Simulation summary

According to the study of a defect (r2SCAN, against HSE06's band edges, with one trapped carrier's self-interaction removed), Mg in an interstitial position in monoclinic TaAlO₄ (space group C2/m) has a defect formation energy (DFE) with E_F at the center of the band gap, under defect-favoring growth conditions of -0.56 eV and a formation energy of the interstitial with the Fermi level at midgap, referenced to the pure element of -2.56 eV. At the the study of a defect (r2SCAN, against HSE06's band edges) level, H in an interstitial position in monoclinic Ca₆Ge₂O (space group P2₁/c) shows a defect formation energy (DFE) with E_F at the center of the band gap, under defect-favoring growth conditions of 0.03 eV. According to the study of a defect (r2SCAN+rVV10, against HSE06's band edges), Si in an interstitial position in tetragonal Bi₂OS₂ (space group P4/nmm) has a defect formation energy (DFE) with E_F at the center of the band gap, under defect-favoring growth conditions of 1.29 eV and a formation energy of the interstitial with the Fermi level at midgap, referenced to the pure element of -3.11 eV. At the the study of a defect (r2SCAN+rVV10, against HSE06's band edges) level, a Cu-on-Ge substitution in rhombohedral GeAs₂Se₄ (space group R3̄m) shows a defect formation energy (DFE) with E_F at the center of the band gap, under defect-favoring growth conditions of -0.49 eV and a defect formation energy E_f (most stable site, E_F at mid-gap, growth conditions favoring the defect) of -0.49 eV. At the the study of a defect (r2SCAN+rVV10, against HSE06's band edges) level, Li in an interstitial position in triclinic Pb₂Se₅ (space group P1) shows a defect formation energy (DFE) with E_F at the center of the band gap, under defect-favoring growth conditions of 0.25 eV and a formation energy of the interstitial with the Fermi level at midgap, referenced to the pure element of -1.88 eV. According to the study of a defect (r2SCAN, against HSE06's band edges), Ni in an interstitial position in α-SrSiO₃ has a defect formation energy (DFE) with E_F at the center of the band gap, under defect-favoring growth conditions of 2.26 eV and a formation energy of the interstitial with the Fermi level at midgap, referenced to the pure element of 2.26 eV. According to the study of a defect (r2SCAN+rVV10, against HSE06's band edges), a vanadium-on-Se substitution in monoclinic In₂Se₅ (space group C2/m) has a defect formation energy (DFE) with E_F at the center of the band gap, under defect-favoring growth conditions of 1.26 eV. According to the study of a defect (r2SCAN+rVV10, against HSE06's band edges), a Ge-on-As substitution in triclinic PbAgTlAs₂S₅ (space group P1̄) has a defect formation energy (DFE) with E_F at the center of the band gap, under defect-favoring growth conditions of 0.66 eV.